Crystal & Symmetry & Case & Functional & Remark & Result \\
\hline
Cu3Ge4Na2O12 & P-1 & T = 300 K & r2SCAN & - & median group velocity of heat-carrying phonons along the direction of lowest thermal conductivity 1.1 km/s; median relaxation time τ of the heat carriers in the most thermally resistive direction 5.6 ps \\
Cs2SnGe3O9 & P63/m & - & r2SCAN & - & first-neighbor distance r(Ge–O) 1.72 angstrom; first-neighbor distance r(Sn–O) 2.05 angstrom; first-neighbor distance r(Cs–O) 3.08 angstrom \\
ZrP2O7 (zirconium pyrophosphate) & Pa-3 & n-type carriers & HSE06 with spin–orbit coupling & - & thermoelectric power at 300 K and a carrier density of 1e+18 cm⁻³ -600 uV/K; thermoelectric power at 300 K and a carrier density of 1e+19 cm⁻³ -402 uV/K; thermoelectric power at 300 K and a carrier density of 1e+20 cm⁻³ -213 uV/K; thermoelectric power at 300 K and a carrier density of 1e+21 cm⁻³ -68 uV/K \\
BiF7Ge & P2_1 & - & r2SCAN & - & square root of the per-axis mean-square displacement (MSD) of Bi at 0 K 0.032 angstrom; square root of the per-axis mean-square displacement (MSD) of Ge at 0 K 0.036 angstrom; square root of the per-axis mean-square displacement (MSD) of F at 0 K 0.067 angstrom \\
DyGa & Cmcm & - & r2SCAN & - & average on-site force constant of Dy 84 N/m; average on-site force constant of Ga 92 N/m \\
Cu2C3N3H3I2 & Cmc2_1 & n-type carriers & r²SCAN with spin–orbit coupling & The undoped crystal's own electrons and holes change the coefficient by 10 μV/K or more up to 10¹⁹ per cm³ at 900 K, and the second set's often at heavier doping and lower temperature too. Those values, of which some even have their sign reversed, hang on the gap, and on giving electrons and holes the same relaxation time. r2SCAN usually makes a gap too narrow. HSE06 gives these bands a gap of 2.00 eV & thermoelectric power at 900 K and a carrier density of 1e+18 cm⁻³ 125 uV/K; thermoelectric power at 900 K and a carrier density of 1e+19 cm⁻³ -492 uV/K; thermoelectric power at 900 K and a carrier density of 1e+20 cm⁻³ -367 uV/K; thermoelectric power at 900 K and a carrier density of 1e+21 cm⁻³ -170 uV/K \\
Ba4S3Se & Cmmm & - & HSE06 & - & optical permittivity ε_opt 4.40; refractive index (RI) 2.10; optical anisotropy Δn 0.001; electronic zero-frequency reflectivity R(0) 0.125; electronic dipole polarizability 34.0 Å³ per formula unit \\
As2K2LiTi & Ibam & T = 600 K & r²SCAN+rVV10 & - & a-axis lattice thermal conductivity 1.7 W/m-K; lattice thermal conductivity κl in the b direction 0.88 W/m-K; lattice thermal conductivity along [001] 2.3 W/m-K \\
Ba2Nb2O7 & Cmc2_1 & - & r2SCAN & - & distance to the convex hull 10 meV/atom; atomisation energy per atom 6.52 eV per atom; mass density 5.76 g cm⁻³ \\
Ag2Si2Y & I4/mmm & - & r2SCAN & - & phonon energy ħω below which 50% of the resistivity ρ(77 K) arises 14 meV \\
LaZn2 & Imma & - & r2SCAN & - & ħΩ_p 3.7 eV; root-mean-square Fermi velocity 0.35 ×10⁶ m/s; logarithmic average phonon frequency ω_log 9.1 meV; coupling-weighted RMS phonon energy 11 meV; Eliashberg function moment 2∫ω α²F(ω) dω 120 meV²; phonon energy at which the cumulative electron-phonon coupling λ(ω) reaches half its total 9.2 meV \\
O2SSr2TeZn2 & P3m1 & - & r2SCAN & - & frequency of the strongest IR mode 533 cm-1; IR intensity of the most intense mode 958 km/mol; sum of IR intensities 3479 km/mol; maximum polar-mode LO frequency ωLO 601 cm-1 \\
Cu2MgS2Se2Si & C2 & - & r2SCAN & - & relative change in cell parameter a (%) for a relative volume change of 1% 0.39; percent change in lattice parameter b per 1% change in volume 0.28; percentage lattice strain Δc/c at 1% volume dilatation 0.30 \\
AlInN2 & Pmc2_1 & - & r2SCAN & - & valence band edge slope dE_v/dT at 300 K with fixed lattice parameters 0.17 meV/K; zero-point renormalization of the valence band maximum at fixed lattice parameters 120 meV; fixed-lattice ΔE_VBM(300 K) 150 meV \\
BiZrO4 & P-1 & at 300 K & r2SCAN & - & a-axis lattice thermal conductivity of a single 100 nm grain 2.0 W/m-K; intragrain lattice thermal conductivity along b for a grain size of 100 nm 1.9 W/m-K; κL along c in a single 100 nm grain 1.8 W/m-K \\
LiBiPd2O4 & P4/nmm & - & HSE06 with spin–orbit coupling & - & undoped thermopower S at 900 K with relaxation time inversely proportional to the DOS -464 uV/K \\
YPO4 (yttrium phosphate) & P2_1/c & - & r2SCAN & - & average on-site force constant of Y 195 N/m; average on-site force constant of P 1029 N/m; average on-site force constant of O 347 N/m \\
CaCrLaMnO6 & Pc & - & r²SCAN+U and HSE06 & - & maximum polar-mode LO frequency ωLO 759 cm-1 \\
Mg3S4Zn & P-43m & p-type carriers & r²SCAN with spin–orbit coupling & - & thermoelectric power at 900 K and a carrier density of 1e+18 cm⁻³ 817 uV/K; thermoelectric power at 900 K and a carrier density of 1e+19 cm⁻³ 619 uV/K; thermoelectric power at 900 K and a carrier density of 1e+20 cm⁻³ 421 uV/K; thermoelectric power at 900 K and a carrier density of 1e+21 cm⁻³ 227 uV/K \\
F2OSeTb2 & P6_3/m & - & HSE06 & - & optical permittivity ε_opt 4.28; refractive index (RI) 2.07; optical anisotropy Δn 0.168; electronic zero-frequency reflectivity R(0) 0.121; electronic dipole polarizability 12.0 Å³ per formula unit \\
CuS7SnTb3 & P6_3 & - & r2SCAN & - & average on-site force constant of Tb 113 N/m; average on-site force constant of Cu 107 N/m; average on-site force constant of Sn 243 N/m; average on-site force constant of S 126 N/m \\
anti-CdI2-type tantalum hemicarbide & - & Ta 4f7/2 core level & HSE06 & - & binding energy relative to the Fermi level 22.65 eV \\
O5SrTeZn & C2/c & p-type carriers & r²SCAN with spin–orbit coupling & - & maximum power factor divided by relaxation time at 300 K 22 ×10¹⁰ W/(m K² s); maximum power factor divided by relaxation time at 600 K 32 ×10¹⁰ W/(m K² s); maximum power factor divided by relaxation time at 900 K 32 ×10¹⁰ W/(m K² s) \\
Pb2Cu(OH)4Cl2 & P4mm & - & r²SCAN+rVV10 & - & square root of the per-axis mean-square displacement (MSD) of Pb at 0 K 0.037 angstrom; square root of the per-axis mean-square displacement (MSD) of Cu at 0 K 0.045 angstrom; square root of the per-axis mean-square displacement (MSD) of O at 0 K 0.063 angstrom; square root of the per-axis mean-square displacement (MSD) of H at 0 K 0.141 angstrom; square root of the per-axis mean-square displacement (MSD) of Cl at 0 K 0.065 angstrom \\